Calculated properties

copper dialuminide (I4/mcm), migration of the He interstitial by DFT (r2SCAN) (remark: not checked against measurements) → activation barrier for 3D migration neglecting zero-point vibrational energy 1.18 eV, E_m (3D diffusion, with ZPE) 1.16 eV
gas-phase ion-pair formation e⁻ + Si(O)HMe → Si(O)H⁺ (rearranged) + CH3⁻ + e⁻ by PBE0-D3(BJ)//ωB97X-D3(BJ) (remark: not checked against measurements) → thermochemical threshold at 0 K 9.96 eV
homogeneous gas-phase protolytic reaction between HfI4 and HCl producing HfClI3 and HI by PW6B95-D3(BJ)//ωB97X-D3(BJ) (remark: the same calculation in ωB97M-V missed its lab check on transition metals' reaction enthalpies) → enthalpy of reaction at 298 K -12.7 kJ mol⁻¹
0.25 ML O(hcp)-(2×2)/Ru(0001) + 23.8 F(ads) per nm², removal of one surface atom as RuO2F2(g), periodic surface cell, 1.01 nm² in area by RPBE//r2SCAN+rVV10 (remark: not checked against measurements; a rebuilt layer, which a real surface needn't reach; an upper bound) → minimum removal energy over the sites sampled, any ligands coming from the surface 2.00 eV
amorphous SiO2 with 4.1 Si-CH3 per nm², C atom (in a molecule with no bond to the surface; bonded to H, 2 C and Zr; one of 5 alike) of intact adsorbed ZrCp(NMe2)3, coverage 0.69 per nm² by HSE06 ΔSCF on r2SCAN+rVV10 geometries (remark: not checked against measurements; one small patch, and a learned potential made the glass) → core-level C 1s binding-energy shift (relative to C bonded to H, 2 C and Zr in gaseous ZrCp(NMe2)3) -0.82 eV
SiH2* → SiH* + H* on Mo(321) by rev-vdW-DF2 (remark: the saddle is mainly another motion than the bond's breaking) → breaking Si-H bond distance at the TS 1.54 Å, modulus of the imaginary harmonic frequency of the transition structure on a rigid slab 312 cm⁻¹, q_ads(TS), net Bader charge -0.53 e, ZPE(TS) − ZPE(reactant state) -0.04 eV
reactant complex (RC) for the ligand-exchange reaction IrF6 + Al(CH3)2Cl → IrClF5 + Al(CH3)2F in the gas phase, spin-3/2 state by ωB97X-D3(BJ) → entropy change from the isolated reactants at 298 K and 1 bar -128.0 J/(mol K), Hirshfeld partial charge summed over the first reactant's atoms -0.40 e, N_α − N_β on the first reactant fragment 2.01
amorphous In-Zn oxide (In:Zn = 1:5), In atom (bonded to 4 O and 1 H; to 5 O without the defect; 2.11 Å from the defect) at an O vacancy holding two H (charge +2; as one H on metal and a hydroxyl; the missing O was bonded to 1 In and 3 Zn; nearest metals Zn at 1.9 Å, Zn at 2.2 Å, In at 2.3 Å, Zn at 2.8 Å and Zn at 3.1 Å) by LAK on r2SCAN geometries (remark: such values missed their lab check, which had only other elements; a learned potential made the glass) → ¹¹⁵In C_Q 201 MHz